Computed values

When Ge2H8N2 in P21/c (at 2 GPa) is calculated with HSE06+D3, the computed smallest direct gap is 4.245 eV.